Simulation summary

At the DFT-PBEsol level, Ti5TaC5 in C2/m shows a magnetization M of 0.0 Bohr magnetons per atom.
According to DFT-r2SCAN, Zr7Pd3 in P4/mmm, No. 123 has a magnetization M of 0.0 Bohr magnetons per atom.
At the r²SCAN+rVV10 level, La2RuIn8 in P4/mmm shows a magnetization M of 0.0 Bohr magnetons per atom.
At the DFT-r2SCAN level, SrLa8Ir4 in I4/m shows a magnetization M of 0.0 Bohr magnetons per atom.
According to r²SCAN+rVV10, TlSc3N2 in P6_3/mmc, No. 194 has a magnetization M of 0.0 Bohr magnetons per atom.
According to r²SCAN+rVV10, LaSn5 in Pmma, No. 51 has a magnetization M of 0.0 Bohr magnetons per atom.
At the DFT-r2SCAN level, Ag8Mg3PdGa4F28 in P1, No. 1 (remark: the magnetic order is undecided) shows a magnetization M of 0.0 Bohr magnetons per atom.
According to r²SCAN+rVV10, TaPdPt2 in Pmmn, No. 59 has a magnetization M of 0.0 Bohr magnetons per atom.
According to r²SCAN+D4, PrIrCl in P-3m1, No. 164 (remark: 4f moments left out) has a magnetization M of 0.0 Bohr magnetons per atom.
According to DFT-r2SCAN, ordered Hf0.25Ti0.75C in Pm-3m, No. 221 has a magnetization M of 0.0 Bohr magnetons per atom.
At the r²SCANh level, HfCd8Sn4Ge3P16 in I-4 shows a magnetization M of 0.0 Bohr magnetons per atom.
At the DFT-r2SCAN level, MgZr3 in Pm-3m, No. 221 shows a magnetization M of 0.0 Bohr magnetons per atom.
At the DFT-r2SCAN level, BaAs2O6 in C2/c, No. 15 shows a magnetization M of 0.0 Bohr magnetons per atom.
At the r²SCAN+rVV10 level, La2Co in C2/m, No. 12 shows a magnetization M of 0.0 Bohr magnetons per atom.
According to DFT-r2SCAN, Ba3BP3O12 in Ibca, No. 73 has a magnetization M of 0.0 Bohr magnetons per atom.
According to DFT-r2SCAN, Ba16Zr3Ti12ReO48 in R3m, No. 160 has a magnetization M of 0.0 Bohr magnetons per atom.
According to DFT-r2SCAN, Sr3CaIr2O9 in P2_1/c, No. 14 (remark: the magnetic order is undecided) has a magnetization M of 0.3 Bohr magnetons per atom.
At the r²SCAN+rVV10 level, ReSeS in P-1, No. 2 shows a magnetization M of 0.0 Bohr magnetons per atom.
At the DFT-r2SCAN level, FeCu47Sn16 in Cm, No. 8 (remark: the magnetic order is undecided) shows a magnetization M of 0.0 Bohr magnetons per atom.
According to DFT-r2SCAN, Sr2AlGe3 in P3m1 has a magnetization M of 0.0 Bohr magnetons per atom.
At the DFT-HSE06 level, Cs4SrH6 in R-3c, No. 167 shows a magnetization M of 0.0 Bohr magnetons per atom.
According to DFT-r2SCAN, Gd3Sc2Al3O12 in P1, No. 1 (remark: the magnetic order is undecided) has a magnetization M of 0.3 Bohr magnetons per atom.
At the DFT-r2SCAN level, YZnSn2 in P4/nmm, No. 129 shows a magnetization M of 0.0 Bohr magnetons per atom.
At the DFT-HSE06 level, 2H-BaMnO3 in P6_3/mmc, No. 194 shows a magnetization M of 0.0 Bohr magnetons per atom.
At the DFT-r2SCAN level, K2NaInP2 in Ibam, No. 72 shows a magnetization M of 0.0 Bohr magnetons per atom.
According to DFT-r2SCAN, Fe3Pt4Cu in P4/mmm, No. 123 has a magnetization M of 1.4 Bohr magnetons per atom.
At the r²SCAN+rVV10 level, Li9AgCd2 in P-3m1, No. 164 shows a magnetization M of 0.0 Bohr magnetons per atom.
According to DFT-r2SCAN, Nb2Cu3Sb4 in P6_3/mmc, No. 194 has a magnetization M of 0.0 Bohr magnetons per atom.
At the DFT-r2SCAN level, SmFe2Al in Pmma (remark: 4f moments left out; the magnetic order is undecided) shows a magnetization M of 1.0 Bohr magnetons per atom.
According to r²SCAN+rVV10, ErCuAs2 in P4/nmm (remark: 4f moments left out) has a magnetization M of 0.0 Bohr magnetons per atom.
According to DFT-PBEsol, MnP-type NiSi in Pnma has a magnetization M of 0.0 Bohr magnetons per atom.
At the r²SCAN+rVV10 level, Ca4ZrN4 in P-1 shows a magnetization M of 0.0 Bohr magnetons per atom.